Computed values

Sr,Ta-codoped polar orthorhombic Hf0.5Zr0.5O2 (Pca2₁) with 6.25% Sr and 12.5% Ta on the cation sites, zero stress, one Hf13Zr13Ta4Sr2O64 special quasirandom structure (SQS) / DFT (r2SCAN) / mean static relative permittivity at constant strain 27.5 / ε_aa(0) at fixed strain, a being the long axis 21.8 / clamped static relative permittivity along b 31.5 / static dielectric constant along the polar c axis at fixed strain 29.2
anatase-type TiO2 with Ti-site co-doping by 1 Pb and 2 Ta per 16 formula units, lowest-energy arrangement identified, zero stress, space group P1, ideal anatase setting with a ≤ b, monodomain, clamped (constant-strain) response at 0 K / r2SCAN+rVV10 with PBEsol's Born charges and ε∞ (remark: this method missed its lab check; the cell is polar, so this may be a frozen ferroelectric's response) / directionally averaged static relative permittivity ε_r 36.2 / static κ along the a axis 39.4 / static ε_r along b 46.6 / static relative permittivity along the c axis 22.7
monoclinic (P21/c) Hf0.5Zr0.5O2 with Ga on 3.12% of the cation sites, Sc on 3.12% of the cation sites and compensating vacancies on 1.56% of the O sites, stress-free, one quasi-random Hf15Zr15GaScO63 cell / DFT (LDA) / mean static relative permittivity at constant strain 18.5 / minimum principal static dielectric constant (clamped, constant strain) 15.5 / middle principal static relative permittivity at fixed strain 19.3 / ε_max^S (static, largest principal value) 20.6
perovskite-type BaTiO3 containing 2 K on Ba sites and 2 Nb on Ti sites per 8 formula units, one special quasirandom structure, relaxed to σ = 0, space group Cm, pseudocubic a ≤ b ≤ c, single-domain, T = 0 K, constant strain / DFT-PBEsol (remark: the same calculation in r2SCAN+rVV10 missed its lab check; the cell is polar, so this may be a frozen ferroelectric's response) / directionally averaged static relative permittivity ε_r 102 / static κ along the a axis 132 / static ε_r along b 132 / static relative permittivity along the c axis 40.1
P42/nmc HfO2 containing 12.5 cation% Y, 6.25 cation% Ge and compensating vacancies on 3.12% of O sites, zero stress, one Hf26Y4Ge2O62 special quasirandom structure (SQS) / DFT (LDA) (remark: the same calculation in r2SCAN+rVV10 missed its lab check; the tetragonal cell is distorted, and is tetragonal only on average) / mean static relative permittivity at constant strain 31.6 / minimum principal static dielectric constant (clamped, constant strain) 26.5 / middle principal static relative permittivity at fixed strain 32.9 / ε_max^S (static, largest principal value) 35.4
monoclinic P21/c Hf0.75Zr0.25O2 with 12.5% cation-site Gd doping and 3.12% of O sites vacant for charge compensation, zero stress, one Hf21Zr7Gd4O62 special quasirandom structure (SQS) / hybrid DFT (HSE06) / mean static relative permittivity at constant strain 17.6 / minimum principal static dielectric constant (clamped, constant strain) 15.4 / middle principal static relative permittivity at fixed strain 18.0 / ε_max^S (static, largest principal value) 19.6
anatase TiO2 with 1 Zn for Ti and 2 F for O in 16 formula units, lowest arrangement found, stress-free, space group P-4m2, the ideal anatase cell's axes a ≤ b, single domain at 0 K and fixed strain / DFT (LDA) (remark: the same calculation in r2SCAN+rVV10 missed its lab check) / directionally averaged static relative permittivity ε_r 40.7 / static κ along the a axis 48.2 / static ε_r along b 48.2 / static relative permittivity along the c axis 25.6
tetragonal (P42/nmc) Hf0.5Zr0.5O2 with Y on 12.5% of the cation sites and Mo on 6.25% of the cation sites, stress-free, one quasi-random Hf13Zr13Y4Mo2O64 cell / DFT-PBEsol (remark: the same calculation in r2SCAN+rVV10 missed its lab check; the tetragonal cell is distorted, and is tetragonal only on average) / mean static relative permittivity at constant strain 34.2 / minimum principal static dielectric constant (clamped, constant strain) 25.2 / middle principal static relative permittivity at fixed strain 36.4 / ε_max^S (static, largest principal value) 41.0
vacancy-compensated Ga-doped Pca2₁ Hf0.25Zr0.75O2, Ga on 6.25% of cation sites and vacancies on 1.56% of O sites, zero stress, one Zr23Hf7Ga2O63 special quasirandom structure (SQS) / r2SCAN+rVV10 / mean static relative permittivity at constant strain 26.7 / ε_aa(0) at fixed strain, a being the long axis 20.7 / clamped static relative permittivity along b 26.7 / static dielectric constant along the polar c axis at fixed strain 32.6
polar orthorhombic (Pca21) ZrO2 with Sc on 12.5% of the cation sites and W on 6.25% of the cation sites, stress-free, one quasi-random Zr26Sc4W2O64 cell / r2SCAN+rVV10 / mean static relative permittivity at constant strain 26.1 / ε_aa(0) at fixed strain, a being the long axis 21.5 / clamped static relative permittivity along b 28.3 / static dielectric constant along the polar c axis at fixed strain 28.5
polar orthorhombic (Pca21) ZrO2 with Sn on 6.25% of the cation sites, (111) film at -2% biaxial strain, one quasi-random Zr30Sn2O64 cell / DFT (r2SCAN) (remark: not checked against measurements) / mean static relative permittivity at constant strain 24.1 / out-of-plane static relative permittivity of the film, strain-clamped 25.2 / average high-frequency dielectric constant ε_∞ 5.02 / ε_aa(0) at fixed strain, a being the long axis 20.5 / clamped static relative permittivity along b 25.1 / static dielectric constant along the polar c axis at fixed strain 26.8
Si-substituted perovskite SrZrO3 (1 Si on Zr sites per 8 formula units), fully relaxed, space group R-3, pseudocubic a ≤ b ≤ c, single-domain response at constant strain, 0 K / DFT-PBEsol (remark: the same calculation in r2SCAN+rVV10 missed its lab check) / directionally averaged static relative permittivity ε_r 51.3 / static κ along the a axis 51.3 / static ε_r along b 51.3 / static relative permittivity along the c axis 51.3
calcium and tungsten co-doped HfO2, monoclinic P21/c polymorph, 3.12% and 3.12% of cation sites respectively, zero stress, one Hf30CaWO64 special quasirandom structure (SQS) / hybrid DFT (HSE06) / mean static relative permittivity at constant strain 17.6 / minimum principal static dielectric constant (clamped, constant strain) 14.6 / middle principal static relative permittivity at fixed strain 18.2 / ε_max^S (static, largest principal value) 20.0
HfO2 in the tetragonal P42/nmc structure with Gd replacing 12.5% of the cations, charge-balanced by vacancies on 3.12% of the O sites, on a (111) polar-phase template at 0% epitaxial strain, in its own energetically favored orientation, one Hf28Gd4O62 quasirandom configuration / DFT (r2SCAN) (remark: the same calculation in r2SCAN+rVV10 missed its lab check; the tetragonal cell is distorted, and is tetragonal only on average) / mean static relative permittivity at constant strain 35.7 / zero-frequency out-of-plane permittivity, strain-clamped, with the fourfold axis roughly 55° from the film normal 31.8 / minimum principal static dielectric constant (clamped, constant strain) 28.3 / middle principal static relative permittivity at fixed strain 31.7 / ε_max^S (static, largest principal value) 47.1
aluminum and phosphorus co-doped HfO2, monoclinic P21/c polymorph, 9.38% and 9.38% of cation sites respectively, zero stress, one Hf26Al3P3O64 special quasirandom structure (SQS) / DFT-PBEsol / mean static relative permittivity at constant strain 17.6 / minimum principal static dielectric constant (clamped, constant strain) 14.9 / middle principal static relative permittivity at fixed strain 16.8 / ε_max^S (static, largest principal value) 21.0
polar orthorhombic (Pca21) HfO2 with Ba on 6.25% of the cation sites and compensating vacancies on 3.12% of the O sites, (111) film at +2% biaxial strain, one quasi-random Hf30Ba2O62 cell / DFT (r2SCAN) (remark: not checked against measurements; the polar phase is strongly distorted) / mean static relative permittivity at constant strain 33.3 / out-of-plane static relative permittivity of the film, strain-clamped 31.1 / average high-frequency dielectric constant ε_∞ 4.62 / ε_aa(0) at fixed strain, a being the long axis 22.2 / clamped static relative permittivity along b 28.5 / static dielectric constant along the polar c axis at fixed strain 49.3